Calculated properties

| Formula | Symmetry | Case | Functional | Remark | Result |
|---|---|---|---|---|---|
| tetragonal ScTi$_4$N$_4$ | #87 | spin-orbit: if heavy | r2SCAN | - | logarithmic mean energy of the phonons that couple in r2SCAN, with any correction for spin-orbit coupling 41.3 meV; London penetration depth without defects in r2SCAN, with any correction for spin-orbit coupling 62 nm; coherence length without defects in r2SCAN, with any correction for spin-orbit coupling 969 nm; spread of the superconducting gap over the Fermi surface in r2SCAN, with any correction for spin-orbit coupling 120 %; product of λ and the phonons' mean square energy in r2SCAN, with any correction for spin-orbit coupling 883 meV² |
| rhombohedral TlHg$_3$Cd$_3$SnSb$_3$Se$_{12}$ (10$\bar{1}$1) | #146 | - | r2SCAN+rVV10 | may be polar | surface energy 0.5 J/m2 |
| monoclinic HfTiTaNb$_3$O$_8$N$_4$ | #4 | - | HSE06 | - | formation energy -2.4 eV/atom |
| monoclinic PtVO$_4$ | #12 | - | r2SCAN+U | - | shear modulus 34 GPa; Young's modulus 91 GPa |
| Cu2Sn2Si3P6 | I-42m | - | r2SCAN | - | formation energy -0.1 eV/atom |
| orthorhombic In$_4$Ta$_4$MoSe$_{10}$ | #38 | - | rev-vdW-DF2 | - | formation energy -0.7 eV/atom |
| P2O5 | C2/c | - | Slack's formula on r2SCAN's elastic constants | - | lattice thermal conductivity at 300 K by Slack's formula 18.5 W/(m K) |
| Ta2MoCN2 | P3m1 | - | r2SCAN | - | bulk modulus 357 GPa |
| ZnGa2GeP4 | I-42m | - | HSE06 | - | complexity factor of the electrons in HSE06 4.3; electron mass in HSE06, in the lightest direction 0.35 mₑ; electron mass in HSE06, in the heaviest direction 0.73 mₑ; least vertical distance from the electrons' band to the next, near its edge, in HSE06 0.15 eV; assured complexity factor of the electrons in HSE06 4.2; assured density-of-states mass of the electrons in HSE06 1.41 mₑ |
| tetragonal MgBeSe$_2$ | #122 | - | HSE06 | - | calculated least direct gap 3.62 eV; calculated band gap with spin-orbit coupling 3.49 eV |
| cubic Cu$_7$Ag | #225 | - | r2SCAN, from the optical spectrum | - | plasma energy of the free electrons 8.69 eV |
| cubic LiNi$_2$Si | #225 | - | r2SCAN | - | bulk modulus 166 GPa |
| monoclinic WSi$_2$O$_6$ | #15 | - | r2SCAN+U | - | density 5.02 g/cm³; energy above competing phases 84 meV/atom |
| monoclinic ordered Cd$_{0.5}$Zn$_{0.5}$As$_2$ | #7 | - | r2SCAN+rVV10 | - | volume 25 Å³/atom |
| monoclinic Cu$_2$Ti$_3$O$_8$ | #12 | - | r2SCAN+U | without LO-TO splitting | highest zone-center phonon 707 cm-1 |
| hexagonal yttrium bismuthide (11$\bar{2}$2) | #187 | - | r2SCAN | - | surface energy 0.7 J/m2 |
| tetragonal lithium aluminum selenide | #115 | - | r2SCAN+rVV10 | - | magnetic moment 0.0 μB/atom |
| rhombohedral LiFeTi$_2$O$_6$ | #146 | - | r2SCAN+U | - | volume 10 Å³/atom |
| orthorhombic K$_2$CdZnP$_2$ | #51 | temperature: 300 | Boltzmann equation in r2SCAN+rVV10 | - | mean lattice thermal conductivity at 300 K by the Boltzmann equation in r2SCAN 2.63 W/(m K); lattice thermal conductivity in r2SCAN with dispersion forces at 300 K in the worst direction 1.22 W/(m K); ratio of the lattice thermal conductivity in r2SCAN with dispersion forces at 300 K in the best direction to that in the worst 2.9; mean width of the phonons, as a share of their frequency, in r2SCAN with dispersion forces at 300 K 1.6 %; share of the lattice thermal conductivity that is tunnelling between modes at 300 K by the Boltzmann equation in r2SCAN 4.84 % |
| YPd2Sn | Fm-3m | spin-orbit: if heavy | Eliashberg theory (on r2SCAN's linear response, with PBEsol's spin-orbit correction) | - | coherence length without defects in r2SCAN, with any correction for spin-orbit coupling 31 nm; spread of the superconducting gap over the Fermi surface in r2SCAN, with any correction for spin-orbit coupling 51 %; product of λ and the phonons' mean square energy in r2SCAN, with any correction for spin-orbit coupling 62 meV² |
| tetragonal ZnSnTeO$_6$ | #102 | - | r2SCAN | - | volume 11 Å³/atom |
| tetragonal YW$_4$C$_4$ (130) | #87 | - | r2SCAN | - | work function 3.9 eV |
| SnTe2 | P-3m1 | (01-12) surface | r2SCAN+rVV10 | - | work function 5.1 eV |
| hexagonal Zr$_2$V$_3$Al | #194 | - | r2SCAN | - | volume 18 Å³/atom |
| rhombohedral Li$_5$SrMgBi$_2$Sb | #160 | - | r2SCAN+rVV10 | - | calculated least direct gap 1.14 eV |
| tetragonal Ba$_8$HfTi$_7$O$_{24}$ | #107 | - | HSE06 | - | formation energy -3.2 eV/atom |
| orthorhombic TlSr$_2$Sm$_2$Ni$_2$O$_9$ | #42 | - | r2SCAN | 4f moments left out | largest atomic moment 1.23 μB; magnetisation 0.00 T; size of the spin polarisation at Fermi level 0.00 %; lead of parallel spins over the best other order -5 meV per magnetic atom |
| BiGaO3 | Cm | - | r2SCAN | - | electronic permittivity 5.07; lowest optical vibration at Γ 89 cm⁻¹; highest vibration at Γ, with the longitudinal shift 698 cm⁻¹; mean frequency of the polar vibrations 112 cm⁻¹ |
| hexagonal LiMg$_3$Ti$_2$B$_{12}$ | #183 | - | r2SCAN | - | bulk modulus 159 GPa |
| trigonal VMo$_2$ | #164 | spin-orbit: if heavy | phonons alone in r2SCAN, at 300 K | - | phonon-limited resistivity at 300 K in r2SCAN, with any correction for spin-orbit coupling 5.29 μΩ cm; mean free path of electrons at 300 K in r2SCAN, with any correction for spin-orbit coupling 15.5 nm |
| Mg2BiN | P63/mmc | - | G0W0@r2SCAN | - | lifetime of electrons at 2 eV by G0W0 12.8 fs; inelastic mean free path of electrons at 2 eV by G0W0 15.4 nm; inelastic mean free path of electrons at 5 eV by G0W0 3.5 nm; lifetime of holes at 2 eV by G0W0 28.3 fs; inelastic mean free path of holes at 2 eV by G0W0 14.1 nm |
| InGa2Se4 | Cc | - | r2SCAN+rVV10 | - | density 4.98 g/cm³; energy above competing phases 36 meV/atom; cohesive energy 3.43 eV/atom |